Simulation summary

H-terminated Si(001)-(2×1) except at the reaction site, reaction SiH4(g) → SiH3* + H* (dissociative adsorption) at neighbouring atoms of two dimers in one row (bare Si and bare Si), 2.36 nm² surface cell
functional: transition-state theory on RPBE//r2SCAN+rVV10
remark: r2SCAN+rVV10 missed its lab check on barriers; the saddle may be that of another motion
base-10 logarithm of the per-site rate (s⁻¹, per free site) of barrier crossing from the gas at 1 Torr and 400 °C: 1.9
base-10 logarithm of the per-site rate (s⁻¹, per free site) of barrier crossing from the gas at 1 Torr and 600 °C: 2.3
base-10 logarithm of the per-site rate (s⁻¹, per free site) of barrier crossing from the gas at 1 Torr and 800 °C: 2.6
base-10 logarithm of the per-site rate (s⁻¹, per free site) of barrier crossing from the gas at 1 Torr and 1000 °C: 2.8

hydroxylated α-cristobalite SiO2(101) (4.9 OH/nm², single silanols), etch step (*O)3Si(CH3) + H2O(g) → (*O)3Si(OH) + CH4(g) (H2O replacing CH3), 1.63 nm² surface cell
functional: transition-state theory on rev-vdW-DF2//r2SCAN+rVV10
remark: r2SCAN+rVV10 missed its lab check on barriers
log10 reaction rate (s⁻¹ per free site, from gas, 1 Torr, 25 °C): -23.9
log10 reaction rate (s⁻¹ per free site, from gas, 1 Torr, 250 °C): -12.9
log10 reaction rate (s⁻¹ per free site, from gas, 1 Torr, 600 °C): -7.0
log10 of the rate constant in s⁻¹ for reaction from the adsorbed state at 25 °C: -23.4
log10 of the rate constant in s⁻¹ for reaction from the adsorbed state at 250 °C: -8.2
log10 of the rate constant in s⁻¹ for reaction from the adsorbed state at 600 °C: -0.1

β-Si3N4 (0001) surface with NH2 and NH densities of 6.0 and 6.0 nm⁻², respectively, reaction N-AlMe(OiPr)* + NH3 → N-Al(NH2)(OiPr)* + CH4 (co-reactant's ligand exchange; following N-H* + AlMe2(OiPr) → N-AlMe(OiPr)* + CH4; the grafted Al is bonded to one N and two NH2 of the surface), 1.50 nm² surface cell
functional: transition-state theory on r2SCAN+rVV10
remark: this method missed its lab check on barriers; a lower path may exist
base-10 logarithm of the per-site rate (s⁻¹, per free site) of barrier crossing from the gas at 1 Torr and 100 °C: -6.4
base-10 logarithm of the per-site rate (s⁻¹, per free site) of barrier crossing from the gas at 1 Torr and 200 °C: -4.4
base-10 logarithm of the per-site rate (s⁻¹, per free site) of barrier crossing from the gas at 1 Torr and 300 °C: -3.0
base-10 logarithm of the per-site rate (s⁻¹, per free site) of barrier crossing from the gas at 1 Torr and 400 °C: -2.0
log10 of the rate constant in s⁻¹ from the adsorbed state at 100 °C: -1.0
log10 of the rate constant in s⁻¹ from the adsorbed state at 200 °C: 1.9

Ge(100)-(2×1), with one H on each dimer atom, reaction Ge-H* + InMe3 → Ge-InMe2* + CH4 (ligand exchange on a hydrogen-ended surface), 1.28 nm² cell
functional: transition-state theory on RPBE//r2SCAN+rVV10
remark: not checked against measurements
base-10 logarithm of the per-site rate (s⁻¹, per free site) of barrier crossing from the gas at 1 Torr and 100 °C: -17.6
base-10 logarithm of the per-site rate (s⁻¹, per free site) of barrier crossing from the gas at 1 Torr and 200 °C: -13.8
base-10 logarithm of the per-site rate (s⁻¹, per free site) of barrier crossing from the gas at 1 Torr and 300 °C: -11.4
base-10 logarithm of the per-site rate (s⁻¹, per free site) of barrier crossing from the gas at 1 Torr and 400 °C: -9.6

Si0.5Ge0.5(100) fully covered by OH–Si–Ge–H dimers, with the adsorbates on alternating sides of the row, etch step (*Ge)(*GeH)(*Si)Si(OH) + H2O(g) → (*Ge)(*Si)Si(OH)2 + *GeH2 (H2O breaking the Si-Ge dimer bond), scission of the 2.46 Å bond at the Si center initially coordinated by one O (1.66 Å), one Si (2.36 Å) and two Ge (2.40, 2.46 Å), 1.22 nm² cell
functional: transition-state theory on HSE06-D3(BJ)//r2SCAN+rVV10
remark: r2SCAN+rVV10 missed its lab check on barriers; one random arrangement of the alloy
log10 reaction rate (s⁻¹ per free site, from gas, 1 Torr, 25 °C): -11.5
log10 reaction rate (s⁻¹ per free site, from gas, 1 Torr, 250 °C): -5.5
log10 reaction rate (s⁻¹ per free site, from gas, 1 Torr, 600 °C): -2.2
log10 of the rate constant in s⁻¹ for reaction from the adsorbed state at 25 °C: -11.1
log10 of the rate constant in s⁻¹ for reaction from the adsorbed state at 250 °C: -1.2
log10 of the rate constant in s⁻¹ for reaction from the adsorbed state at 600 °C: 4.1

F-covered amorphous HfO2 (6.7 F atoms/nm²), ligand transfer F* + HCOOH → HCOO* + HF, which hands HCOO to a top Hf atom (originally bonded to 5 F and 1 O), 1.19 nm² surface cell
functional: transition-state theory on rev-vdW-DF2//r2SCAN+rVV10
remark: r2SCAN+rVV10 missed its lab check on barriers; a lower path may exist; one patch of a glass that a learned potential made; the barrier may be largely the molecule's release from another site; the products lie above the transition state; the surface is metastable, as it has a lower form
log10 of the rate per empty site in s⁻¹ for gas-phase reactant at 1 Torr crossing the barrier at 250 °C: 2.5
log10 of the rate per empty site in s⁻¹ for gas-phase reactant at 1 Torr crossing the barrier at 350 °C: 2.2
log10 of the rate constant (s⁻¹) from the adsorbed state at 150 °C: 0.7
log10 of the rate constant (s⁻¹) from the adsorbed state at 250 °C: 3.0
log10 of the rate constant (s⁻¹) from the adsorbed state at 350 °C: 4.5

hydroxylated rutile SnO2(110), with 4.7 terminal OH and 4.7 bridging OH per nm², reaction O-H* + MoO2Cl2 → O-MoO2Cl* + HCl (first ligand exchange), 1.29 nm² cell
functional: transition-state theory on r2SCAN+rVV10
remark: this method missed its lab check on barriers; sensitive to the slab's thickness
base-10 logarithm of the per-site rate (s⁻¹, per free site) of barrier crossing from the gas at 1 Torr and 200 °C: 4.1
base-10 logarithm of the per-site rate (s⁻¹, per free site) of barrier crossing from the gas at 1 Torr and 300 °C: 3.5
base-10 logarithm of the per-site rate (s⁻¹, per free site) of barrier crossing from the gas at 1 Torr and 400 °C: 3.1
log10 of the rate constant in s⁻¹ from the adsorbed state at 100 °C: 4.9
log10 of the rate constant in s⁻¹ from the adsorbed state at 200 °C: 6.8
log10 of the rate constant in s⁻¹ from the adsorbed state at 300 °C: 8.0

F-covered amorphous Al2O3 (7.2 F atoms/nm²), ligand transfer F* + SiHCl(CH3)2 → Cl* + SiHF(CH3)2, which hands Cl to a top Al atom (originally bonded to 2 O and 2 F), 1.11 nm² surface cell
functional: transition-state theory on ωB97M-V//r2SCAN+rVV10
remark: r2SCAN+rVV10 missed its lab check on barriers; one patch of a glass that a learned potential made; the barrier may be largely the molecule's release from another site; the surface is metastable, as it has a lower form
log10 of the rate per empty site in s⁻¹ for gas-phase reactant at 1 Torr crossing the barrier at 150 °C: -1.7
log10 of the rate per empty site in s⁻¹ for gas-phase reactant at 1 Torr crossing the barrier at 250 °C: -1.3
log10 of the rate per empty site in s⁻¹ for gas-phase reactant at 1 Torr crossing the barrier at 350 °C: -1.1
log10 of the rate constant (s⁻¹) from the adsorbed state at 150 °C: 0.9
log10 of the rate constant (s⁻¹) from the adsorbed state at 250 °C: 3.0
log10 of the rate constant (s⁻¹) from the adsorbed state at 350 °C: 4.5

otherwise H-passivated 4H-SiC(0001) surface with bilayer-high steps, reaction H(g) + F* → HF(g) (abstraction by a radical) at a surface C atom at a step's edge, H on an adjacent C, 2.62 nm² surface cell
functional: transition-state theory on RPBE//r2SCAN+rVV10
remark: r2SCAN+rVV10 missed its lab check on barriers; a barrierless path may exist
base-10 logarithm of the per-site rate (s⁻¹, per free site) of barrier crossing from the gas at 1 Torr and 1100 °C: 3.5
base-10 logarithm of the per-site rate (s⁻¹, per free site) of barrier crossing from the gas at 1 Torr and 1350 °C: 3.9
base-10 logarithm of the per-site rate (s⁻¹, per free site) of barrier crossing from the gas at 1 Torr and 1600 °C: 4.1